| compound | space group | case | method | result | experimental value |
|---|---|---|---|---|---|
| Ba₂La₃Ti₃NbO₁₅ | No. 158 | - | r²SCAN | magnetic moment per atom 0.00 μ_B/atom | - |
| Cs2Gd6N2Te7 | C2/m | - | HSE06 | calculated lowest direct bandgap 1.47 eV | - |
| YGa | No. 63 | - | r²SCAN+rVV10 | largest local moment 0.10 Bohr magnetons; saturation magnetic polarisation Js 0.06 T; absolute DOS spin polarization at EF 42 %; energy gain of the FM state over the most stable alternative spin configuration 11 meV per magnetic atom | - |
| langasite-type strontium tantalum gallium silicate | - | - | r²SCAN | elastic shear modulus 51 GPa; Young modulus 131 GPa | - |
| GeSb₄Se₇ | No. 164 | - | HSE06 | calculated lowest direct bandgap 0.39 eV; calculated energy gap including spin-orbit interaction 0.27 eV | - |
| ZrTe₄ | No. 88 | - | r²SCAN | ΔHf -0.56 eV/atom | - |
| Y4CuTe3 | R-3m | - | r²SCAN+rVV10 | bulk modulus B0 65 GPa | - |
| Sc₂C (discandium carbide) | No. 164 | - | r²SCAN | elastic shear modulus 35 GPa; Young modulus 91 GPa | - |
| Mg3ZnO4 | Pm-3m | (110) surface | r²SCAN | surface formation energy 1.62 J/m2 | - |
| Ga4SnSb2Te | I-42m | neutral Te vacancy, Te-rich | r²SCAN | ΔEf 3.16 eV | - |
| Pt₂Bi₃ | No. 194 | - | r²SCAN | volume per atom 25.0 A^3/atom | - |
| SrIrO₄ | No. 15 | - | r²SCAN | largest local moment 0.92 Bohr magnetons; saturation magnetic polarisation Js 0.00 T; energy gain of the FM state over the most stable alternative spin configuration -146 meV per magnetic atom | - |
| Ba2InO | Cmcm | neutral In vacancy | r²SCAN+rVV10 | vacancy-induced Δμ_tot 0.00 Bohr magnetons | - |
| BaTi2O5 | Pnma | neutral O vacancy, O-rich | r²SCAN+U | ΔEf 5.81 eV | - |
| 6H-carborundum | - | - | DD-r²SCANH | calculated VBM–CBM gap 3.27 eV | band gap = 3.0 eV (6H, 298 K) |
| K3O(NO2) | I4cm | - | r²SCAN | elastic shear modulus 13 GPa; Young modulus 33 GPa | - |
| chalcopyrite copper thiogallate | No. 122 | - | the study of doping limits (r²SCAN+rVV10, against HSE06's band edges) | p-type dopability limit above the valence band edge -0.35 eV; depth of the n-type pinning level below the bottom of the conduction band 0.776 eV | - |
| V₂Te₂O₉ | No. 43 | - | r²SCAN | bulk modulus B0 39 GPa | - |
| YSc₃O₆ | No. 11 | - | HSE06 | electron Fermi-surface complexity factor calculated with the HSE06 hybrid functional 1.1; HSE06 conduction-band effective mass in the light-mass direction 0.63 m0; HSE06 electron effective mass along the heaviest direction 1.59 m0; HSE06 minimum direct CB1–CB2 splitting near the CBM 0.90 eV; assured Fermi surface complexity factor for electrons from HSE06 1.1; assured electron density-of-states effective mass (HSE06) 1.00 m0 | - |
| alumotantite (aluminum orthotantalate) | - | element: Cu | r²SCAN | average binding energy of interstitial Cu -3.33 eV; ΔV/V0 on Cu insertion 23.4 % | - |
| Sc4CSb2 | I4/mmm | (001) surface | the study of adsorption in BEEF-vdW (on RPBE's structures) | BEEF-vdW ensemble uncertainty in the O adsorption energy 0.45 eV | - |
| Zr₂C (dizirconium carbide) | No. 224 | spin-restricted | r²SCAN | density 5.32 g/cm3; energy of cohesion 6.25 eV/atom; density of states at the Fermi energy 0.897 per eV per atom | - |
| TbH₂Br | No. 166 | - | the study of doping limits (r²SCAN+rVV10, against HSE06's band edges) | depth of the n-type pinning level below the bottom of the conduction band 0.12 eV | - |
| GeMo2O8 | P2/c | - | HSE06 | calculated lowest direct bandgap 4.04 eV; calculated energy gap including spin-orbit interaction 3.91 eV; density 5.32 g/cm3; energy relative to competing phases 110 meV/atom | - |